| Crystal | Symmetry | Case | Theory | Remark | Result |
|---|---|---|---|---|---|
| hydroxylated (-111)-oriented monoclinic HfO2 surface with 2.3 × 10¹⁴ terminal and 2.3 × 10¹⁴ bridging OH per cm² | - | band of the Hf-Cl stretch of Cl bonded to Hf (mixed with the skeletal bend at Hf bonded to three Cl and three O; skeletal bend at Hf bonded to Cl and six O; one mode per cell) at the reacting site before the step O-H* + O-HfCl3* → (O)2HfCl2* + HCl (earlier: HfCl4 binds at O-H and loses Cl as HCl), 1.3 nm² surface cell | rev-vdW-DF2 | - | mean internuclear distance r of the bonds taking part in the stretch 2.356 Å |
| cyclo[CH2CH2CH2CHCH]* on Si-terminated Mo3Si(110) | - | - | rev-vdW-DF2 | this method missed its lab check on binding energies | adsorption Gibbs free energy ΔG_ads(T, p) at T = 200 °C and p = 10 Pa, harmonic approximation 0.50 eV; adsorption Gibbs free energy ΔG_ads(T, p) at T = 300 °C and p = 10 Pa, harmonic approximation 0.78 eV; adsorption Gibbs free energy ΔG_ads(T, p) at T = 400 °C and p = 10 Pa, harmonic approximation 1.05 eV |
| the reaction CH3CH(CH2)NCH* → CH3CH(CH)NCH* + H* on Al/Co-terminated CoAl(110) | - | - | rev-vdW-DF2 | not checked against measurements | ΔE of reaction with adsorbates at infinite separation 0.08 eV |
| InGaZnO4 (indium gallium zinc oxide) | P2/m | F(O)–F(i) complex, row-ordered Ga/Zn, charge state 0, at the O site coordinated by 2 Ga (1.89–1.90 Å) and 2 Zn (1.99–2.34 Å) | r2SCAN | - | mean Bader charge per atom for 2 O atoms lying 2.9 Å from the defect center -1.30 e; net atomic charge from Bader analysis for one O atom 3.1 Å from the center of the defect -1.30 e; net atomic charge from Bader analysis for one O atom 3.2 Å from the center of the defect -1.30 e; net atomic charge from Bader analysis for one Zn atom 3.2 Å from the center of the defect 1.38 e; mean Bader charge per atom for 2 O atoms lying 3.3 Å from the defect center -1.30 e; net atomic charge from Bader analysis for one O atom 3.8 Å from the center of the defect -1.30 e |
| Mo(110) with half a monolayer of O adsorbed at three-fold hollows in a (2×1) pattern | - | N atom (in C3H3N2; bonded to 2 C, and to 2 Mo of the surface) of reacted imidazole (split into C3H3N2 (on Mo) and H (on Mo)), θ = 0.89 nm⁻² | r2SCAN+rVV10 | other products may be lower | shortest N–C bond length 1.36 Å; max. N-C bond distance 1.39 Å; shortest adsorbate–surface N–Mo distance 2.17 Å; largest N(adsorbate)–Mo(surface) bond distance 2.31 Å; height z (z = 0 at the top heavy atom of the adsorbate-free surface) 0.7 Å |
| dissociative electron attachment to gas-phase HfCl4(PH3) producing HfCl4⁻ and PH3 | - | - | r2SCAN-D4//ωB97X-D3(BJ) | not checked against measurements | 0 K thermochemical limit for the reaction -0.73 eV |
| Si | - | interstitial nickel diffusion, path: the lowest for long-range travel, charge 0 | HSE06 | a rival form or path lies close; the same calculation in r2SCAN missed its lab check | lowest eigenvalue of the saddle-point elastic dipole tensor relative to the orientation-averaged ground state (positive for lattice expansion) -3.0 eV; ΔP2 (ΔP1 ≤ ΔP2 ≤ ΔP3), principal values of the saddle-point elastic dipole minus the orientation-averaged ground-state dipole, positive = expansive -2.2 eV; max. principal value of the migration dipole tensor, transition state minus orientational average of the ground state (> 0 for expansion) -2.0 eV |
| CH2CC* → CH2* + C2* on Cu(111) | - | - | optB88-vdW//rev-vdW-DF2 | not checked against measurements | ΔE of reaction with adsorbates at infinite separation 1.45 eV |
| gas-phase reaction GaCl2(NiPr2) → GaHCl2 + iPrN=CMe2 | - | - | transition-state theory on CCSD(T)//PBE0-D3(BJ) | not checked against measurements | base-10 logarithm of the high-pressure limiting rate constant (in s⁻¹) at 200 °C -3.6; base-10 logarithm of the high-pressure limiting rate constant (in s⁻¹) at 300 °C -0.6; base-10 logarithm of the high-pressure limiting rate constant (in s⁻¹) at 400 °C 1.5 |
| chemisorbed H atom on cyclopentadienyl-modified Rh(111) (1.3 ligands/nm²) | - | supercell area of 1.57 nm² | rev-vdW-DF2 | - | shortest H-Rh distance (adsorbate H, surface Rh) 1.85 Å |
| manganese-doped Hf0.5Zr0.5O2 in the polar Pca2_1 phase, Mn on 6.25% of cation sites with compensating V_O on 3.12% of O sites | - | zero external stress, random alloy modelled by one Hf15Zr15Mn2O62 SQS | PBEsol | not checked against measurements | cell length a 5.232 Å; lattice parameter b 5.028 Å; lattice constant c 5.082 Å |
| bilayer of H-MoSTe (S-Mo-Te from the bottom) on MoSe2 midway between AbA BaB and AbA CbC stacking | - | sites labeled bottom to top, uppercase for anions and lowercase for cations, strained to the same lattice parameter | LDA | not checked against measurements | E − E(AbA BaB) 23.53 meV per unit cell; vdW gap d_vdW (atomic plane to atomic plane) 3.074 Å; electrostatic potential difference (vacuum above minus vacuum below) 1316.2 mV |
| the reaction SiClI3* → SiClI2* + I* on Si-terminated C54-TiSi2(111) | - | - | rev-vdW-DF2 | this method missed its lab check | Ea from the adsorbed reactant 0.13 eV; TS energy vs. gas-phase reactant -0.60 eV |
| silanol-terminated SiO2 (α-cristobalite, (101) face) with 4.9 single ≡Si–OH sites per nm² | - | N atom (in C8H14HfNO; bonded to 2 C and Hf) of the adsorbed product of the step O-Hf(C5H5)(NMe2)2* + MeOH → O-Hf(C5H5)(NMe2)(OMe)* + HNMe2 (earlier: HfCp(NMe2)3 binds at O-H and loses NMe2 as HNMe2), θ = 0.61 nm⁻² | r2SCAN ΔSCF on r2SCAN+rVV10 geometries | not checked against measurements; the product may have lower forms | shift in N 1s core-electron binding energy (CEBE) from N coordinated to 2 C and one Hf in an isolated HfCp(NMe2)3 molecule 0.21 eV; N 1s core-electron binding-energy shift excluding final-state screening, relative to N coordinated by 2 C and Hf in gas-phase HfCp(NMe₂)₃ 0.69 eV; final-state contribution to the N 1s core-level shift relative to N bonded to 2 C and Hf in gas-phase HfCp(NMe2)3 -0.48 eV |
| aqueous ligand substitution [SbF3(OH)3]⁻ + HF → [SbF4(OH)2]⁻ + H2O | - | - | r2SCAN-D4/SMD//B3LYP-D4 with no outer waters | not checked against measurements, and ωB97M-V/SMD's mean absolute error on binding constants is 8.1 log units | logarithmic equilibrium constant log K at 25 °C 6.4 |
| *SiBr4 → *SiBr3 + *Br on t-WSi2(112) (tetragonal phase, Si-terminated) | - | - | optB88-vdW//rev-vdW-DF2 | the same calculation in rev-vdW-DF2 missed its lab check | Ea from the adsorbed reactant 0.31 eV; TS energy vs. gas-phase reactant -0.34 eV |
| bare (0001) β-Si3N4 | - | C atom (in C4H11NSi; bonded to 3 H and N; C-N 1.50 Å) of reacted SiMe3(NMe2) (split into C4H11NSi (on N and Si), H (on N) and CH3 (on Si)), θ = 0.67 nm⁻² | PBEsol ΔSCF on r2SCAN+rVV10 geometries | its lab check passed, but had no case like this; the surface is metastable, as it has a lower form; other products may be lower | carbon 1s ionisation energy referred to the adsorbate-free surface's vacuum level after calibration against a single measured line 292.51 eV |
| β-Ga2O3 | C2/m | As on O's site, on the O site with 4 Ga neighbours at a mean 2.01 Å, net spin 1 μB at charge +4 and 0 μB at charge +3 | HSE06 | it has rearranged away from the named sites; one charge is never the lowest (negative U); an unsure charge correction | (4+/3+) level relative to the valence band maximum 1.82 eV; (4+/3+) level's depth below the conduction band minimum 2.39 eV |
| Ir3Ti surface alloy on Ir(111), confined to the top layer | - | - | r2SCAN+rVV10 | the added element's arrangement is assumed | vacuum work function 5.39 eV |
| t-phase ZrO2 (space group P42/nmc) with 6.25 cation% Si | - | epitaxial constraint: polar phase (111), biaxial strain -1%, orientation of lowest energy for this phase, 1 SQS, Zr30Si2O64 | r2SCAN | not checked against measurements | smallest of the three pseudocubic lattice parameters 5.067 Å; intermediate pseudocubic lattice constant 5.072 Å; longest pseudocubic lattice constant 5.267 Å |
| In-Ta co-doped m-ZrO2 (P21/c), 6.25 cat% In and 6.25 cat% Ta | - | zero external stress, random alloy modelled by one Zr28In2Ta2O64 SQS | PBEsol | - | direction-averaged clamped-strain static permittivity 21.0; minimum principal value of the static relative permittivity tensor at fixed strain 17.1; intermediate principal static dielectric constant (strain-clamped) 22.0; largest eigenvalue of the static dielectric tensor at fixed strain 23.9 |
| aqueous reaction HOOCCOOH + Sn(OH)3(OSn(OH)3) → Sn(OH)3(OC(O)(C(O)(OH))) + Sn(OH)4 | - | 1 molar in pure water, molecules treated as undissociated, explicit solvent omitted | ωB97M-V/C-PCM//B3LYP-D4 | checked against only a few measurements | free-energy change ΔG from reactants to products at 25 °C -12.0 kJ/mol |
| chlorine-covered silicon (001)-2×1 surface with its in-plane lattice parameter changed by +3.0% | - | reaction Sn (second layer) + Si (top layer) → Sn (top layer) + Si (second layer) (direct exchange between the top two layers; the two bonded atoms swap places directly, with no adatom or vacancy to help), 2.51 nm² supercell | transition-state theory on r2SCAN+rVV10 | not checked against measurements | log10 of the rate constant in s⁻¹ at 400 °C -11.6; log10 of the rate constant in s⁻¹ at 600 °C -5.8; log10 of the rate constant in s⁻¹ at 800 °C -2.2; log10 of the rate constant in s⁻¹ at 1000 °C 0.3 |
| amorphous In-Ga-Zn oxide (In:Ga:Zn = 2:1:1) | - | In atom (bonded to 5 O; 3.36 Å from the defect) at interstitial H (charge +1; as a hydroxyl; nearest metals Ga at 2.3 Å, In at 2.4 Å, Ga at 2.5 Å, Ga at 2.8 Å and In at 3.0 Å) | HSE06 on r2SCAN geometries | such values missed their lab check, which had only other elements; a learned potential made the glass | ¹¹⁵In nuclear quadrupole coupling constant (C_Q) 234 MHz |